First-principles data

We ran DFT-r2SCAN on La2Rh3IrSn4 [#115] and found that its mean net atomic charge of La from Bader analysis is 1.62 e, its mean net atomic charge of Rh from Bader analysis is -1.04 e, its mean net atomic charge of Ir from Bader analysis is -1.16 e and its mean net atomic charge of Sn from Bader analysis is 0.26 e.
When Zn4MnSe4S [#44] is calculated with DFT-r2SCAN, the mean net atomic charge of Zn from Bader analysis is 0.85 e, the mean net atomic charge of Mn from Bader analysis is 1.18 e, the mean net atomic charge of Se from Bader analysis is -0.87 e and the mean net atomic charge of S from Bader analysis is -1.10 e.
When BaLaAu [#107] is calculated with DFT-r2SCAN, the mean net atomic charge of Ba from Bader analysis is 0.93 e, the mean net atomic charge of La from Bader analysis is 0.84 e and the mean net atomic charge of Au from Bader analysis is -1.77 e.
We ran DFT-r2SCAN on BaRh2GeP [#107] and found that its mean net atomic charge of Ba from Bader analysis is 1.32 e, its mean net atomic charge of Rh from Bader analysis is -0.36 e, its mean net atomic charge of Ge from Bader analysis is -0.16 e and its mean net atomic charge of P from Bader analysis is -0.44 e.
When BaCuO2 [#63] is calculated with DFT-r2SCAN, the mean net atomic charge of Ba from Bader analysis is 1.57 e, the mean net atomic charge of Cu from Bader analysis is 0.92 e and the mean net atomic charge of O from Bader analysis is -1.25 e.
We ran DFT-r2SCAN on WRh3Pt [#2] and found that its mean net atomic charge of W from Bader analysis is 1.10 e, its mean net atomic charge of Rh from Bader analysis is -0.20 e and its mean net atomic charge of Pt from Bader analysis is -0.50 e.
When Ti2NbP [#63] is calculated with DFT-r2SCAN, the mean net atomic charge of Ti from Bader analysis is 0.94 e, the mean net atomic charge of Nb from Bader analysis is 0.15 e and the mean net atomic charge of P from Bader analysis is -2.03 e.
When TaNb14Sb [#123] is calculated with DFT-r2SCAN, the mean net atomic charge of Ta from Bader analysis is -0.09 e, the mean net atomic charge of Nb from Bader analysis is 0.09 e and the mean net atomic charge of Sb from Bader analysis is -1.14 e.
When PdC10N2H10Cl2 [#2] is calculated with r2SCAN+rVV10, the mean net atomic charge of N from Bader analysis is -1.28 e, the mean net atomic charge of H from Bader analysis is 0.10 e, the mean net atomic charge of Pd from Bader analysis is 0.75 e, the mean net atomic charge of C from Bader analysis is 0.19 e and the mean net atomic charge of Cl from Bader analysis is -0.57 e.
When CsSbS6 [#14] is calculated with r2SCAN+rVV10, the mean net atomic charge of Cs from Bader analysis is 0.84 e, the mean net atomic charge of Sb from Bader analysis is 1.22 e and the mean net atomic charge of S from Bader analysis is -0.34 e.
We ran DFT-r2SCAN on AgZn2GaO4 [#121] and found that its mean net atomic charge of Ag from Bader analysis is 0.57 e, its mean net atomic charge of Zn from Bader analysis is 1.30 e, its mean net atomic charge of Ga from Bader analysis is 1.90 e and its mean net atomic charge of O from Bader analysis is -1.27 e.
We ran DFT-r2SCAN on Y3IrAg2 [Cmmm] and found that its mean net atomic charge of Y from Bader analysis is 1.63 e, its mean net atomic charge of Ir from Bader analysis is -2.25 e and its mean net atomic charge of Ag from Bader analysis is -1.32 e.
We ran DFT-r2SCAN on Cr12BP3 [#1] and found that its mean net atomic charge of Cr from Bader analysis is 0.50 e, its mean net atomic charge of B from Bader analysis is -1.37 e and its mean net atomic charge of P from Bader analysis is -1.52 e.
When La8Ag [#139] is calculated with DFT-r2SCAN, the mean net atomic charge of La from Bader analysis is 0.17 e and the mean net atomic charge of Ag from Bader analysis is -1.35 e.
When ordered Sr0.5Ca0.5AuBi [#164] is calculated with r2SCAN+rVV10, the mean net atomic charge of Sr from Bader analysis is 1.43 e, the mean net atomic charge of Ca from Bader analysis is 1.46 e, the mean net atomic charge of Au from Bader analysis is -0.92 e and the mean net atomic charge of Bi from Bader analysis is -0.53 e.
We ran r2SCAN+U on Ni2InGeO6 [#1] and found that its mean net atomic charge of Ni from Bader analysis is 1.39 e, its mean net atomic charge of In from Bader analysis is 1.99 e, its mean net atomic charge of Ge from Bader analysis is 2.51 e and its mean net atomic charge of O from Bader analysis is -1.21 e.